First-principles data

Crystal & Space group & Case & Functional & Remark & E$_f$ [eV] \\
\hline
In3NPAs & P3m1 & neutral P vacancy, 24-atom cell, from the pure elements & GGA-PBEsol & - & 1.61 \\
orthorhombic TiTaSi$_4$ & Amm2 & neutral Si vacancy (site 2 of 4), 30-atom cell, from the pure elements & GGA-PBEsol & - & -0.22 \\
trigonal PbGeSi$_4$ & P3m1 & neutral Si vacancy (site 1 of 4), 24-atom cell, from the pure elements & TPSS & doubtful: it includes the strain energy of another functional's geometry & 1.76 \\
tetragonal LiCuIn$_2$Se$_4$ & I$\bar{4}$ & neutral Se vacancy, 32-atom cell, from the pure elements & r2SCAN+D3(BJ)-ATM & doubtful: it includes the strain energy of another functional's geometry & 2.49 \\
TiMoS4 & P-6m2 & neutral Mo-on-Ti antisite, 24-atom cell, from the pure elements & PET-MAD-S 1.6 (machine-learned potential) & doubtful: it includes the strain energy of another functional's geometry & 1.42 \\
rhombohedral ZnSiN$_2$ & R3m & neutral interstitial Cu, 28-atom cell, from the pure elements & DFT-LDA & doubtful: it includes the strain energy of another functional's geometry & 4.26 \\
tetragonal HfWO$_4$ & P4/mmm & neutral antisite W on the Hf sublattice, 24-atom cell, from the pure elements & PET-OMAD-S (machine-learned potential) & - & 5.71 \\
SnSiGe2 & P-4m2 & neutral Sn interstitial, 32-atom cell, from the pure elements & revPBE+D3(BJ) & doubtful: it includes the strain energy of another functional's geometry & 3.35 \\
tetragonal La$_4$InSnGe$_4$ & P4/m & neutral antisite Sn on the Ge sublattice, 30-atom cell, from the pure elements & r2SCAN+SOC & doubtful: it includes the strain energy of another functional's geometry & 0.33 \\
monoclinic Hf$_3$TiSe$_8$ & P2/m & neutral Se vacancy (site 2 of 4), 24-atom cell, from the pure elements & SevenNet-l3i5+D3(BJ) (machine-learned potential) & - & 3.29 \\
Cu3TeS3Cl & R3m & neutral Te vacancy, 32-atom cell, from the pure elements & PBE+D3 & doubtful: it includes the strain energy of another functional's geometry & 1.95 \\
ferroelectric orthorhombic ZrO$_2$ & - & neutral O vacancy (4-fold site), 24-atom cell, Zr-rich & MACE-MPA-0 (machine-learned potential) & - & 0.78 \\
orthorhombic Sc$_2$InAlN$_4$ & Pmm2 & neutral antisite Al on the In sublattice, 32-atom cell, from the pure elements & vdW-DF2 & doubtful: it includes the strain energy of another functional's geometry & -4.52 \\
orthorhombic GaAlNP & Pmm2 & neutral Ga vacancy, 32-atom cell, from the pure elements & PET-MAD-S 1.6 (machine-learned potential) & - & 2.45 \\
monoclinic YScAlN$_3$ & Pm & neutral N vacancy (site 3 of 6), 24-atom cell, from the pure elements & SCAN & doubtful: it includes the strain energy of another functional's geometry & 3.88 \\
trigonal AuCu$_2$ & P$\bar{3}$m1 & neutral antisite Cu on the Au sublattice, 27-atom cell, Cu-rich & GGA-PBE & - & -0.06 \\
orthorhombic TiMoAl$_4$ & Amm2 & neutral Al vacancy (site 2 of 4), under -1% of biaxial strain in the (010) plane (on the ordered crystal's own axes), 36-atom cell, from the pure elements & AM05 & doubtful: it includes the strain energy of another functional's geometry & 1.70 \\
monoclinic SnGe$_5$N$_8$ & Pm & neutral N vacancy (site 7 of 8), 28-atom cell, from the pure elements & r²SCAN & doubtful: it includes the strain energy of another functional's geometry & 2.71 \\
monoclinic HfTi$_3$Si$_4$ & Pm & neutral Si vacancy (site 3 of 4), 32-atom cell, from the pure elements & GGA-PBEsol & - & 3.07 \\
rhombohedral VCoNiSi$_3$ & R3m & neutral vanadium vacancy (4-fold site), 36-atom cell, from the pure elements & GGA-PBEsol & - & 1.79 \\
LiIO3 & P3 & neutral F interstitial, 30-atom cell, from the pure elements & DFT-LDA & doubtful: it includes the strain energy of another functional's geometry & 0.04 \\
rhombohedral KPt$_2$S$_3$ & R$\bar{3}$m & neutral Pt self-interstitial, 24-atom cell, from the pure elements & WC & doubtful: it includes the strain energy of another functional's geometry & 1.10 \\
2H-SiGe & - & neutral Si self-interstitial, 48-atom cell, Ge-rich & GGA-PBEsol & doubtful: it includes the strain energy of another functional's geometry & 2.64 \\
cubic BN & - & neutral N self-interstitial, 32-atom cell, B-rich & r2SCAN+rVV10 & - & 11.96 \\